DFT results

HSE06 (relaxed in HSE06) predicts that F on O's site in amorphous In-Zn oxide (In:Zn = 1:2) (at an O site originally bonded to Zn at 1.92 Å, Zn at 1.99 Å, Zn at 2.08 Å, In at 2.10 Å, Fermi level at the conduction band minimum, against ½F2 and ½O2) (remark: a learned potential made the glass; not checked against measurements; one site in one model) has a defect formation energy E^f[X^q] for q = +1 of -1.27 eV.
r²SCAN+rVV10//rev-vdW-DF2 predicts that the ring species C(C)CHCHCHCH adsorbed on HfSi(210) with Si as the outermost layer (b axis shortest, a axis longest) (remark: the same calculation in rev-vdW-DF2 missed its lab check) has a formation energy ΔEf with respect to gaseous CH₄ and H₂ of 7.44 eV.
optB88-vdW//rev-vdW-DF2 gives CH₃NCH on η2-CuAl(001) with mixed Al/Cu termination (cell axes ordered b < c < a) (remark: the same calculation in rev-vdW-DF2 missed its lab check) an energy of formation from CH₄(g), NH₃(g) and H₂(g) of 1.42 eV.
r²SCAN+rVV10//rev-vdW-DF2 gives HfHCpCl adsorbed on Hf/N-terminated HfN(100) (remark: the same calculation in rev-vdW-DF2 missed its lab check) a formation energy taking Hf(s), CH₄(g), HCl(g) and H₂(g) as the reference states of 1.09 eV.
rev-vdW-DF2 gives carbon adatom on Si-terminated TaSi₂(101̄2) bearing 15.7 preadsorbed Si atoms per square nanometre (surface cell area 1.53 nm²) (remark: this method missed its lab check on clean surfaces; the surface itself rearranges; the layer rearranges into a lower form than its reference; an adsorbed state may be short-lived; the layer has a lower arrangement that the search missed; the layer is metastable) a formation energy ΔEf with respect to gaseous CH₄ and H₂ of 1.95 eV.
HISS predicts that a Ga vacancy near the interface of pseudomorphic Al0.5Ga0.5N on GaN(0001) (6.2 Å into the GaN from interface 1, the Ga face, (0001), of GaN against Al0.5Ga0.5N, at a site bonded to 4 N, Fermi level at the VBM of GaN, against α-Ga) (remark: one site in one model; a hybrid's energy for a metal is a doubtful reference; not checked against measurements) has an E^f (q = 0) of 7.98 eV, an E^f (q = -1) of 9.78 eV, an E^f (q = -2) of 12.06 eV and an E^f (q = -3) of 14.76 eV.
r2SCAN meta-GGA gives H interstitial close to the Si(110)/SiO₂ interface (3.0 Å into amorphous SiO₂ from interface 2, bonded to 1 O at charge +1 and to 1 Si at charge -1, EF at the Si VBM, H₂ molecule reference) (remark: one site in one model; its rebonding leaves an atom further out short of a bond; the H stays a proton, with its electrons on the stack's own atoms; not checked against measurements) an E^f (q = 0) of 1.81 eV.
HSE06 hybrid DFT predicts that a near-interface V_Ga at HfO₂/GaAs(110) (3.3 Å into the GaAs from interface 2, the lower (110) face of GaAs against HfO2, at a site bonded to 4 As, Fermi level at the VBM of GaAs, against α-Ga) (remark: one site in one model; the defect moves or rebonds away from this site; not converged with the cell's size; a hybrid's energy for a metal is a doubtful reference; not checked against measurements) has an E^f (q = +3) of 2.60 eV.
HSE06 hybrid DFT gives interstitial O near the interface of SiO2 on 4H-SiC(11-20) (3.5 Å into the amorphous SiO2 from interface 1, bonded to 1 O + 1 Si at charge +1, bonded to 2 Si at charge -2, Fermi level at the VBM of 4H-SiC, against O2 molecules) (remark: one site in one model; the defect moves or rebonds away from this site; not checked against measurements) an E^f (q = -1) of 3.22 eV.
r2SCAN meta-GGA gives an In-vacancy defect near the interface of pseudomorphically strained In₀.₅Ga₀.₅As on InP(001) (0.8 Å into the InP from interface 1, at a site bonded to 2 As + 2 P, Fermi level at the VBM of In0.5Ga0.5As, against tetragonal In) (remark: one site in one model; not checked against measurements) an E^f (q = -2) of 3.92 eV and an E^f (q = -3) of 4.36 eV.
optB88-vdW//rev-vdW-DF2 predicts that NH₂NH(ads) on Ir(211) with an initial acetylacetonate coverage of 1.6 per nm² (1.82 nm² cell, acac: acetylacetonate) (remark: the same calculation in rev-vdW-DF2 missed its lab check on clean surfaces; the layer rearranges into a higher form than its reference, and a lower one may exist; the layer has a lower arrangement that the search missed; the search may have missed a lower arrangement of the layer) has a formation energy ΔEf with respect to gaseous NH₃ and H₂ of 0.17 eV.
r²SCAN+rVV10//rev-vdW-DF2 gives Si/Ti-terminated C54-TiSi₂(131) (axes a < b < c) with adsorbed cyclo[CCHCHCHCHCH] (remark: the same calculation in rev-vdW-DF2 missed its lab check) a formation energy ΔEf with respect to gaseous CH₄ and H₂ of 6.18 eV.
r²SCAN+rVV10//rev-vdW-DF2 predicts that SiH3 adsorbed on Ni-terminated δ-Ni2Si(100) (axes b < a < c) precovered with 2.9 CH2CHCH2 per nm² (1.05 nm² cell) (remark: the same calculation in rev-vdW-DF2 missed its lab check on clean surfaces; the layer rearranges into a higher form than its reference, and a lower one may exist) has a formation energy ΔEf with respect to gaseous SiH₄ and H₂ of -1.31 eV and a change in adsorption energy relative to the clean surface (positive = weaker binding) of 0.88 eV.
r²SCAN+rVV10//rev-vdW-DF2 gives CH₃CNCH₃ adsorbed on the (101̄1) facet of Ni₂Al₃ with Al as the terminating layer (remark: the same calculation in rev-vdW-DF2 missed its lab check) an energy of formation from CH₄(g), NH₃(g) and H₂(g) of 1.93 eV.
r2SCAN meta-GGA gives interstitial O near the SiO₂/Si₀.₇₅Ge₀.₂₅(001) interface, with Si₀.₇₅Ge₀.₂₅ strained to match Si (1.0 Å into the Si0.75Ge0.25 from interface 2, bonded to 2 Si at charge 0, Fermi level at the VBM of Si0.75Ge0.25, against O2 molecules) (remark: one site in one model; not checked against measurements) an E^f (q = 0) of -3.98 eV.
r2SCAN meta-GGA predicts that an O vacancy near the interface of HfO2/SiO2 on Si(001) (model 2) (0.3 Å into the amorphous HfO2 from interface 3, the second interface of SiO2 with HfO2, at a site bonded to 3 Hf, Fermi level at the VBM of Si, against O2 molecules) (remark: one site in one model; not checked against measurements) has an E^f (q = +1) of 6.45 eV and an E^f (q = 0) of 6.92 eV.
rev-vdW-DF2 gives atomically adsorbed hydrogen on Cl-covered NbSi₂(101̄2) (Si-terminated, initial Cl coverage 5.2 per nm²) (surface cell area 1.53 nm²) (remark: this method missed its lab check on clean surfaces) a formation energy E_f with respect to gaseous H₂ of -0.16 eV and a change in adsorption energy relative to the clean surface (positive = weaker binding) of 0.29 eV.
optB88-vdW//rev-vdW-DF2 gives CH₂C(CH₂)NCHCHN adsorbed on the (100) facet of NiAl with Al as the terminating layer (remark: the same calculation in rev-vdW-DF2 missed its lab check) an energy of formation from CH₄(g), NH₃(g) and H₂(g) of 2.93 eV.
r²SCAN+rVV10 gives the hydrogen interstitial (H_i) in the vicinity of the monolayer WS₂/a-HfO₂ interface (0.4 Å into the monolayer WS2 from interface 1, bonded to 1 O at charge +1, bonded to 1 Hf at charge -1, Fermi level at the VBM of monolayer WS2, against H2 molecules) (remark: one site in one model; not checked against measurements) an E^f (q = +1) of -1.77 eV and an E^f (q = 0) of 1.76 eV.
HISS predicts that interstitial O in non-crystalline In-Zn oxide of metal ratio In:Zn = 1:1 (at a site where it sits at charge 0 as a peroxide ion, one O bonded to Zn at 1.96 and 2.09 Å, the other O to Zn at 2.06 Å and In at 2.13 Å, EF at the CBM, referenced to ½O₂) (remark: a learned potential made the glass; not checked against measurements, and a related check on crystals missed; a single hole may be bound too weakly; one site in one model) has a defect formation energy E^f[X^q] for q = -1 of 0.60 eV.
HSE06 hybrid DFT predicts that an O vacancy near the interface of amorphous Al2O3 on ZnO(11-20) (4.2 Å into the amorphous Al2O3 from interface 2, at a site bonded to 3 Al, Fermi level at the VBM of ZnO, against O2 molecules) (remark: one site in one model; not checked against measurements) has an E^f (q = +1) of 4.04 eV and an E^f (q = 0) of 6.65 eV.
HSE06 hybrid DFT predicts that interstitial H near the interface of amorphous HfO2 on amorphous In2O3 (2.3 Å into the amorphous In2O3 from interface 1, bonded to 1 O at charge +1, bonded to 2 In at charge -1, Fermi level at the VBM of amorphous In2O3, against H2 molecules) (remark: one site in one model; its depth differs with its charge; not checked against measurements) has an E^f (q = -1) of 3.70 eV.
r2SCAN meta-GGA gives a single F-for-O substitution in amorphous-phase InGaZnO₄ (O site originally coordinated by three In at 2.05, 2.06 and 2.12 Å, Fermi level at the CBM, relative to ½F₂ and ½O₂) (remark: a learned potential made the glass; not checked against measurements; one site in one model; in a larger cell the conduction band may take its electrons; includes a lasting rearrangement of the glass) a defect formation energy E^f[X^q] for q = -1 of 1.34 eV.
HSE06 hybrid DFT gives O_i point defect near the interface of a-HfO₂ on a-Al₂O₃ (a-HfO₂, 1.8 Å from interface 1, neighbours 2 Al + 1 O at q = +2, 4 Al at q = -2, EF = VBM of a-HfO₂, μ from the O₂ molecule) (remark: one site in one model; the defect moves or rebonds away from this site; its depth differs with its charge; not checked against measurements) an E^f (q = +2) of -0.52 eV.
r2SCAN meta-GGA gives interstitial O near the interface of SiO₂ with GaN of either polarity (0.8 Å into the amorphous SiO2 from interface 1, the Ga face, (0001), of GaN against SiO2, bonded to 2 Ga + 1 Si at charge +1, bonded to 1 Ga + 1 Si at charge -2, Fermi level at the VBM of GaN, against O2 molecules) (remark: one site in one model; the defect moves or rebonds away from this site; not checked against measurements) an E^f (q = +1) of 0.00 eV, an E^f (q = 0) of -0.07 eV, an E^f (q = -1) of 1.33 eV and an E^f (q = -2) of 2.65 eV.
RPBE//rev-vdW-DF2 predicts that an atomic H adsorbate on the Al termination of RuAl(100) after preadsorption of PF₃ to a surface density of 1.9 per nm² (surface cell area 1.07 nm²) (remark: the same calculation in rev-vdW-DF2 missed its lab check on clean surfaces) has a formation energy E_f with respect to gaseous H₂ of -0.14 eV and a change in adsorption energy relative to the clean surface (positive = weaker binding) of 0.02 eV.
r2SCAN meta-GGA predicts that interstitial Zn near the interface of amorphous SiO2 on amorphous InGaZnO4 (model 2) (3.9 Å into the amorphous SiO2 from interface 2, bonded to 3 O at charge +2, unbonded at charge 0, Fermi level at the VBM of amorphous InGaZnO4, against hcp Zn) (remark: one site in one model; not checked against measurements) has an E^f (q = +1) of -1.00 eV.
HISS gives a vacancy on the Ga site near the interface of Al₂O₃ and As-terminated In₀.₅Ga₀.₅As (001) (8.4 Å into the In0.5Ga0.5As from interface 2, the lower As-terminated (001) face of In0.5Ga0.5As against Al2O3, at a site bonded to 4 As, Fermi level at the VBM of In0.5Ga0.5As, against α-Ga) (remark: one site in one model; the defect moves or rebonds away from this site; a hybrid's energy for a metal is a doubtful reference; not checked against measurements) an E^f (q = 0) of 4.01 eV.
HISS gives near-interface oxygen vacancy in a-La₂O₃/a-HfO₂ (layer: amorphous HfO₂, distance from interface 1: 2.3 Å, bonded atoms: 3 Hf, Fermi level: VBM of a-La₂O₃, reference: O₂ molecules) (remark: one site in one model; not checked against measurements) an E^f (q = +1) of 1.95 eV and an E^f (q = 0) of 6.07 eV.
optB88-vdW//rev-vdW-DF2 predicts that adsorbed Zr(CH₃NCH₂) on the Al-terminated ZrAl₃(110) slab in the D0₂₃ structure (remark: the same calculation in rev-vdW-DF2 missed its lab check) has a formation energy taking Zr(s), CH₄(g), NH₃(g) and H₂(g) as the reference states of 1.32 eV.
r2SCAN meta-GGA gives N on O's site near the interface of Al2O3 on GaN(0001) (1.8 Å into the amorphous Al2O3 from interface 2, the N face, (000-1), of GaN against Al2O3, at a site bonded to 3 Al, Fermi level at the VBM of GaN, against N2 molecules and O2 molecules) (remark: one site in one model; the defect moves or rebonds away from this site; not checked against measurements) an E^f (q = -1) of 5.72 eV.
RPBE//rev-vdW-DF2 gives NH₂ on Ru/Si-terminated RuSi(110) (CsCl type) with 6.2 N/nm² precoverage (surface cell area 0.97 nm²) (remark: the same calculation in rev-vdW-DF2 missed its lab check on clean surfaces; the surface itself rearranges; an adsorbed state may be short-lived) a formation energy ΔEf with respect to gaseous NH₃ and H₂ of -0.05 eV and a change in adsorption energy relative to the clean surface (positive = weaker binding) of -0.23 eV.